Simulation summary

Ti2Mo3Si3 [C2/c], Mn substituting for Ti (Mn_Ti), 1 in 8 | PET-OMat-S (machine-learned potential) | ΔE_sub 1.01 eV
(001) LaPtGe2 surface [Cmcm], 8.8 Å film | r2SCAN | work function 3.88 eV
Ga4Al3As7 [R3] | HSE06 | calculated largest spacing between adjacent energy levels near the Fermi level 2.003 eV | calculated energy gap between occupied and unoccupied states 2.003 eV
BaSn2Te3 [C2/c], (001) surface, 8.7 Å film | LDA | calculated lowest direct bandgap 1.016 eV
(001) IrPTe surface [P2_1/c], 6.0 Å film | vdW-DF-C09 | calculated band gap 0.00 eV
FeAuSb4 [P2_1/c] | MACE-MPA-0 (machine-learned potential) | volume 22.9 Å³ per atom
CaSc2Pt3 [P4/mmm], Cd substituting for Ca (Cd_Ca), 1 in 4 | HSE06 | electronic DOS in a window of about ±0.4 eV centered on the Fermi energy 0.399 states/eV per atom
CsCoS2 [Immm] | HSE06 | electronic DOS in a window of about ±0.4 eV centered on the Fermi energy 0.011 states/eV per atom | highest spin moment of any atom 2.749 μB
TaAl6, (101) surface slab, about 8 Å thick ({771} on the underlying cubic axes), with Ga for the outermost Al | HSEsol | work function 4.12 eV
(100) CaNi2O5 surface [Pmmn], 8.9 Å film | r2SCAN | highest spin moment of any atom 0.792 μB
(100) CaCu2GeS4 surface [I-42m], 11.6 Å film | r2SCAN | EA 3.53 eV
(110) TaFeRhZn surface [F-43m], 4.2 Å film | vdW-DF (remark: doubtful: it includes the strain energy of another functional's geometry) | surface energy 2.04 J/m2
La6PtZn5 [Cmmm] | HSE06 | electronic DOS in a window of about ±0.4 eV centered on the Fermi energy 0.659 states/eV per atom
NaBC [P6_3/mmc] | r2SCAN | lattice parameter a 2.807 angstrom | unit-cell edge length c 8.312 angstrom
Ga4Al4N7P [Cm], neutral P on the Ga site (P_Ga) (site 3 of 4), 32-atom cell, from the pure elements | HSE06 (remark: doubtful: it includes the strain energy of another functional's geometry) | formation energy E_f 3.57 eV
(101) Rh3Si surface [I4/mcm], 4.3 Å film | r2SCAN+SOC | surface energy 2.11 J/m2